Simulation summary

Crystal; Space group; System; Functional; Remark; Result
clean copper (111) surface; -; "reaction Hf(NMe2)4 → C8H23HfN4* + H* (by C-H scission; Hf(NMe2)4 = tetrakis(dimethylamido)hafnium) at a full inhibitor layer of iodoethane (bound by EtI → C2H5* + I*; 2.7 per nm²), 1.48 nm² supercell"; rev-vdW-DF2//r2SCAN+rVV10; "not checked against measurements; a product has no bond to the surface, and might desorb; the inhibitors move aside, over an unknown barrier"; reaction energy (from the separated reactants to the adsorbed products) 0.17 eV
cleavage of surface-bound acetylacetonate into adsorbed CH3CCHC(CH3)O and one oxygen adatom on the (110) face of Mo; -; acac: acetylacetonate; r2SCAN+rVV10//rev-vdW-DF2; the same calculation in rev-vdW-DF2 missed its lab check; activation barrier from the adsorbed reactant 0.32 eV
the reaction Ti(CH3)* + H* → Ti* + CH4* on N/Ti-terminated TiN(100); -; -; harmonic transition-state theory on RPBE//rev-vdW-DF2; "the saddle is only one stage's, and another may be higher; DFT didn't follow the whole path"; log10 of the backward rate constant in s⁻¹ (300 °C, per site at unit coverages) 10.6
reaction Ru(PhEt)(chd)* → Ru(cyclo[CH2CHCHCHCHCH])(PhEt)* + H* on Ru(0001) precovered with 7.5 NH per nm²; -; 1.59 nm² cell, PhEt: ethylbenzene, chd: 1,3-cyclohexadiene; harmonic transition-state theory on rev-vdW-DF2; "this method missed its lab check on clean surfaces' barriers; may be too fast, as any rise to the separated fragments isn't counted"; "log10 of the forward rate constant in s⁻¹ (200 °C) 5.7; log10 of the forward rate constant in s⁻¹ (300 °C) 6.9; log10 of the forward rate constant in s⁻¹ (400 °C) 7.8"
one zinc atom incorporated on the aluminum sublattice in the outermost plane of the aluminum-terminated (110) face of Al3Ti; -; -; rev-vdW-DF2; this method missed its lab check on pure metals; "substitution energy (Zn taken from solid Zn, Al returned to solid Al) 0.27 eV; segregation energy (from the like site 5.4 Å deep, negative if this site is favored) -0.21 eV"
Zr2Au2In; P4/mbm; crystal structure from r2SCAN; r2SCAN with spin–orbit coupling + Boltzmann transport with a constant mean free path; "the same calculation in r2SCAN missed its lab check; a component's sign depends on the scattering that is assumed; so anisotropic that a polycrystal's value can lie far from the mean"; "ordinary weak-field Hall coefficient at 295 K (negative if electron-like) (field along a) 1.65 ×10⁻¹⁰ m³/C; ordinary weak-field Hall coefficient at 295 K (negative if electron-like) (field along c) -6.68 ×10⁻¹⁰ m³/C; ordinary weak-field Hall coefficient at 295 K (negative if electron-like) (averaged over directions) -1.13 ×10⁻¹⁰ m³/C"
Ni(iPr-dad)2 adsorbed on Ni-terminated δ-Ni2Si(100) (axes b < a < c); -; iPr-dad: 1,4-diisopropyl-1,4-diazabutadiene; RPBE//rev-vdW-DF2; the same calculation in rev-vdW-DF2 missed its lab check; "adsorption energy (negative if bound) 0.31 eV; formation energy (against Ni(s), CH4(g), NH3(g) and H2(g)) 19.81 eV"
bare W(110); -; "HfCl4 adsorbed on a full inhibitor layer of acetic acid (bound by AcOH → C2H3O2* + ½ H2; 7.4 per nm²), less one molecule per cell,, 1.48 nm² cell"; transition-state theory on optB88-vdW//r2SCAN+rVV10; "not checked against measurements; a better pose may have been missed; with estimated vibrations"; "log10 of the rate constant of molecular desorption in s⁻¹ (150 °C) 12.2; log10 of the rate constant of molecular desorption in s⁻¹ (250 °C) 13.0"
CdTe; F-43m; intrinsic stacking fault on (111), under 3% tensile strain along the plane's normal, counting the work against that constant stress; LDA on r2SCAN geometries; not checked against measurements; fault energy 11.3 mJ/m²
alpha-aluminum(III) oxide; -; W_{i} defect, charge +1, spin 1/2, about Ci symmetry, nucleus: W with 6 O at 2.13 to 2.15 Å and 2 Al at 2.28 Å, part of the defect and with the most spin; r2SCAN on HSE06 geometries; -; net spin on the atom (in its Voronoi cell) 0.710 electrons
reaction Mo(CO)* → Mo* + CO* on Si-terminated hexagonal MoSi2(10-11); -; -; rev-vdW-DF2; "this method missed its lab check; an earlier saddle may be higher"; activation barrier from the adsorbed reactant 1.29 eV
amorphous organosilicate dielectric (SiCOH) averaging 0.67 methyl groups per silicon atom (simulated as Si27C18O45H54); -; reaction Si-CH3 + H2O → Si-OH + CH4 of one molecule with one Si-CH3 bond, lowest value found among bonds of this type; PBE0-D3(BJ) on r2SCAN+rVV10 geometries; "barely checked against measurements; the glass is a bond-switching model; probably about 0.2 eV too low, to judge by coupled cluster on molecules"; transition-state energy (relative to the free gas and the empty glass) 1.69 eV
native copper oxide, modeled as Cu2O(100) with 5.6 bridging OH groups per nm², versus amorphous SiO2 with 4.1 OH groups per nm²; -; initial uptake of tetrakis(dimethylamido)zirconium with no inhibitor, p_precursor = 10 Pa; transition-state theory on r2SCAN+rVV10 (no better than guessing on published processes); "this method missed its lab check on sticking probabilities; first steps on ideal surfaces, not a film's selectivity; one patch of a glass that a learned potential made; the slab has a lower form; this approach missed its lab check on selectivity; uptake on SiO2 may be too high; uptake on oxidised Cu may be too high"; "log10 of the uptake rate on oxidised Cu over that on SiO2 (150 °C) 0.0; log10 of the uptake rate on oxidised Cu over that on SiO2 (250 °C) 0.0; log10 of the uptake rate on oxidised Cu over that on SiO2 (350 °C) 0.0"
InGaZnO4 (amorphous); -; "In atom (neighbours O at 2.13, 2.16, 2.17, 2.17, 2.18 and 2.20 Å; nearest metal In at 3.09 Å; 4.69 Å from the defect) at an O vacancy (charge +1; the missing O was bonded to 3 In and 1 Ga; nearest metals In at 2.0 Å, In at 2.1 Å, In at 2.4 Å, Ga at 2.4 Å and Ga at 2.9 Å)"; DFT-r2SCAN; "a learned potential made the glass; this form is never the stable one in HSE06"; "net s spin on the atom (in its PAW sphere) 0.003 electrons; net p spin on the atom (in its PAW sphere) 0.002 electrons; net d spin on the atom (in its PAW sphere) 0.001 electrons"
non-crystalline SiO2 with 4.1 surface OH groups per square nanometer; -; "reaction O-H* + Ru(dmbd)(CO)3 → O-Ru(CO)3(dmbd·H)* (Ru(dmbd)(CO)3 = tricarbonyl(2,3-dimethylbutadiene)ruthenium) at a full inhibitor layer of trimethoxy(propyl)silane (bound by Si(nPr)(OMe)3 + H* → SiC5H13O2* + CH4O; 2.8 per nm²), 1.45 nm² periodic slab, gas held at 10 Pa"; transition-state theory on HSE06-D3(BJ)//r2SCAN+rVV10; "not checked against measurements; from a constrained structure, not a true saddle; one patch of a glass that a learned potential made; the slab has a lower form; with estimated vibrations"; log10 of the rate constant of the reaction from the adsorbed state in s⁻¹ (250 °C) -42.9
GaF3(01-12) with one added GaF3 unit; -; reaction GaCl* + F* + SiCl4(g) → GaCl2* + SiFCl3(g) at the added Ga atom (originally bonded to 6 F), 2.01 nm² cell; rev-vdW-DF2//r2SCAN+rVV10; not checked against measurements; reaction energy of the ligand's uptake -0.69 eV